Crystal, Symmetry, Case, Method, Remark, Result
ZrTi2C3, I4/mmm, "(110) surface, 4.4 Å film", PBEsol+DMFT, -, largest paramagnetic-state d-shell local moment at long times 0.000 μB; max. d-shell μ_inst 1.484 μB; m*/m_band 1.058
Sc2TiMnSi2, "P-4m2, #115", "(001) face, thickness t = 14.1 Å", PBEsol+DMFT, -, largest paramagnetic-state d-shell local moment at long times 1.141 μB; max. d-shell μ_inst 2.268 μB; m*/m_band 1.708
Ag2CoSn3Se8, "R-3m, #166", "neutral tin vacancy, 28-atom host supercell", PBEsol+DMFT, -, largest paramagnetic-state d-shell local moment at long times 0.123 μB; max. d-shell μ_inst 1.360 μB
NiTl2OsO6, "Fm-3m, #225", -, PBEsol+DMFT, not the ground state, largest paramagnetic-state d-shell local moment at long times 1.863 μB; max. d-shell μ_inst 1.911 μB
Zr3RuFe2, "P4/mmm, #123", "neutral zirconium vacancy (14-fold site), 24-atom host supercell", PBEsol+DMFT, -, largest paramagnetic-state d-shell local moment at long times 0.346 μB; max. d-shell μ_inst 1.738 μB
Hf4CuZn, "P4/mmm, #123", "nickel substitutional on copper, 1/4 substitution", PBEsol+DMFT, -, largest paramagnetic-state d-shell local moment at long times 0.067 μB; max. d-shell μ_inst 1.029 μB
Ti2VSn, -, "(110)-oriented film, film thickness ~12 Å, plane indexed on the ordered lattice, Si replacing the outermost Sn atoms", PBEsol+DMFT, -, largest paramagnetic-state d-shell local moment at long times 1.138 μB; max. d-shell μ_inst 2.241 μB; m*/m_band 1.520
SrNi6P2, P4/mmm, "neutral P vacancy, 36-atom cell", PBEsol+DMFT, -, largest paramagnetic-state d-shell local moment at long times 0.429 μB; max. d-shell μ_inst 1.042 μB
Ni3AuO, "Pm-3m, #221", "neutral gold vacancy, 35-atom host supercell", PBEsol+DMFT, -, largest paramagnetic-state d-shell local moment at long times 0.374 μB; max. d-shell μ_inst 1.044 μB
beta-Mn3Al9Si, -, "magnesium substitutional on manganese, 1/6 substitution", PBEsol+DMFT, -, largest paramagnetic-state d-shell local moment at long times 0.893 μB; max. d-shell μ_inst 2.109 μB
Cu2Ti3O8, "C2/m, #12", "niobium substitutional on titanium (site 1 of 2), 1/6 substitution", PBEsol+DMFT, "not the ground state; doubtful: the run may have ended in a false, metastable or unconverged electronic or spin state", largest paramagnetic-state d-shell local moment at long times 0.886 μB; max. d-shell μ_inst 0.984 μB
LaIr3Rh2, "Cmmm, #65", -, PBEsol+DMFT, -, largest paramagnetic-state d-shell local moment at long times 0.129 μB; max. d-shell μ_inst 1.258 μB; m*/m_band 1.085
Co2Pt, -, "(110)-oriented film, around 7 Å thick, {100} surface in the parent cubic setting, substitutional Rh on the outermost Co sites", PBEsol+DMFT, -, largest paramagnetic-state d-shell local moment at long times 1.090 μB; max. d-shell μ_inst 1.729 μB; m*/m_band 2.184
HfCo2B2, "I4/mmm, #139", -, PBEsol+DMFT, -, largest paramagnetic-state d-shell local moment at long times 0.073 μB; max. d-shell μ_inst 1.422 μB
Ta5Cr, Cmmm, "neutral Ta vacancy (site 1 of 3), 24-atom cell", PBEsol+DMFT, -, largest paramagnetic-state d-shell local moment at long times 0.732 μB; max. d-shell μ_inst 2.140 μB
Mg4IrNiIn2, "P-6m2, #187", "silver substitutional on magnesium (next to 3 In, 3 Ir, 4 Mg and 1 Ni), 1/16 substitution", PBEsol+DMFT, -, largest paramagnetic-state d-shell local moment at long times 0.047 μB; max. d-shell μ_inst 0.904 μB